Simulation summary

the B2 ScAg(110) surface (slab thickness = 9.6 Å) was studied in PBEsol, where its surface energy per unit area equals 1.30 J/m2.
Within PBE, the HfPtSi2(100) surface in Pmn21, orthorhombic (slab thickness = 8.2 Å) is found to have a surface energy per unit area of 1.09 J/m2.
Within PET-MAD-S 1.6+D3(BJ) (machine-learned potential), the half-Heusler TiPtGe(110) surface in F-43m, cubic (slab thickness = 10.5 Å) is found to have a surface energy per unit area of 2.38 J/m2.
the NiFe(11-20) surface in R-3m, rhombohedral (slab thickness = 6.3 Å) was studied in EAM (force field), where its surface energy per unit area equals 1.86 J/m2.
Within LDA, the GaB2N2As(010) surface in Cm, monoclinic (slab thickness = 6.0 Å) (remark: doubtful: the cells may differ in a second way, such as a distortion that only some of them made, so their differences needn't come from the stated change) is found to have a surface energy per unit area of 0.16 J/m2.
The (110) surface of CuSn4 in Ccce (8.3 Å film) was studied in WC, where its surface energy per unit area equals 0.61 J/m2.
Within LDA, the In2GaAsSb2(11-20) surface in P3m1, trigonal (slab thickness = 9.0 Å) (remark: doubtful: it includes the strain energy of another functional's geometry) is found to have a surface energy per unit area of 0.56 J/m2.
Within PW91, the (010) surface of WMo in Cmmm (9.0 Å film) (remark: doubtful: it includes the strain energy of another functional's geometry) is found to have a surface energy per unit area of 2.98 J/m2.
Within PBEsol, the SnGeSeTe(110) surface in P4mm, tetragonal (slab thickness = 11.8 Å) is found to have a surface energy per unit area of 0.22 J/m2.
the Fe3NiP2(100) surface in Pmn21, orthorhombic (slab thickness = 5.3 Å) was studied in WC (remark: doubtful: it includes the strain energy of another functional's geometry), where its surface energy per unit area equals 2.47 J/m2.
Within PBEsol, the wurtzite InN(11-20) surface (slab thickness = 8.8 Å) is found to have a surface energy per unit area of 1.45 J/m2.
Within PBE, the (100) surface of TlBiSSe in C2/m (22.6 Å film) is found to have a surface energy per unit area of 0.13 J/m2.
the Re2SiGe(100) surface in P21, monoclinic (slab thickness = 4.8 Å) was studied in PBEsol, where its surface energy per unit area equals 1.83 J/m2.
the HfTiS4(010) surface in Pc, monoclinic (slab thickness = 17.9 Å) was studied in PBEsol (remark: doubtful: it includes the strain energy of another functional's geometry), where its surface energy per unit area equals 0.48 J/m2.
Within PET-MAD-S 1.6 (machine-learned potential), the (010) face of diaspore (HAlO2) (slab thickness = 7.1 Å) is found to have a surface energy per unit area of 1.89 J/m2. When HAlO2 (boehmite, Cmcm) is measured, the mean surface energy is 0.5 J/m².
Within BLYP, the CoPt2Ni(110) surface in Pmmm, orthorhombic (slab thickness = 8.6 Å) (remark: doubtful: it includes the strain energy of another functional's geometry) is found to have a surface energy per unit area of 1.25 J/m2.
the rock-salt PbSe(001) surface in Fm-3m, cubic (slab thickness = 12.2 Å) was studied in PBE, where its surface energy per unit area equals 0.17 J/m2.
Within PBE, the ScAu2(100) surface in I4/mmm, tetragonal (slab thickness = 3.5 Å) (remark: doubtful: it includes the strain energy of another functional's geometry) is found to have a surface energy per unit area of 1.65 J/m2.
Within PBEsol, the hcp Zn(10-10) surface (slab thickness = 6.8 Å) is found to have a surface energy per unit area of 0.81 J/m2. Experiment gives Zn (P63/mmc) a mean surface energy of 0.83 J/m² (solid at melting point).
Within r2SCAN, the Pt3TeSSe4(010) surface in Cm, monoclinic (slab thickness = 7.6 Å) (remark: doubtful: it includes the strain energy of another functional's geometry) is found to have a surface energy per unit area of 0.99 J/m2.
the L10 NiPd(110) surface (slab thickness = 5.7 Å) was studied in r2SCAN (remark: doubtful: it includes the strain energy of another functional's geometry), where its surface energy per unit area equals 1.93 J/m2.
the NiTi2(111) surface in Fm-3m, cubic (slab thickness = 16.9 Å) was studied in MACE-MPA-0 (machine-learned potential), where its surface energy per unit area equals 1.39 J/m2.
Within PBE, the ZnSiN2(11-20) surface in R3m, rhombohedral (slab thickness = 7.7 Å) is found to have a surface energy per unit area of 0.99 J/m2.
The (111) surface of Au in Fm-3m (21.6 Å film) was studied in EAM (force field), where its surface energy per unit area equals 0.79 J/m2. When Au (Fm-3m) is measured, the mean surface energy is 1.39 J/m² (at melting point).
Within PBE, the Mg3SSe2(11-20) surface in P3m1, trigonal (slab thickness = 4.2 Å) is found to have a surface energy per unit area of 0.39 J/m2.
the Bi2O2S(100) surface in I4/mmm, tetragonal (slab thickness = 5.7 Å) was studied in LDA, where its surface energy per unit area equals 1.03 J/m2.
the hcp Ir(10-10) surface (slab thickness = 14.1 Å) was studied in MEAM (force field), where its surface energy per unit area equals 2.86 J/m2.
Within PET-OMat-S (machine-learned potential), the (11-20) face of greenockite (CdS) (slab thickness = 8.3 Å) is found to have a surface energy per unit area of 0.31 J/m2.
Within MACE-MPA-0 (machine-learned potential), the Pt2Mo-type VNi2(100) surface (slab thickness = 3.7 Å) is found to have a surface energy per unit area of 2.47 J/m2.
the Ga3AsP2(100) surface in Cmc21, orthorhombic (slab thickness = 17.5 Å) was studied in PET-OMat-S (machine-learned potential), where its surface energy per unit area equals 0.62 J/m2.
Within rev-vdW-DF2, the ZrTiNbN3(010) surface in Imm2, orthorhombic (slab thickness = 8.8 Å) (remark: doubtful: it includes the strain energy of another functional's geometry) is found to have a surface energy per unit area of 1.62 J/m2.
the Cd2NF(11-20) surface in R-3m, rhombohedral (slab thickness = 3.5 Å) was studied in PBEsol, where its surface energy per unit area equals 0.88 J/m2.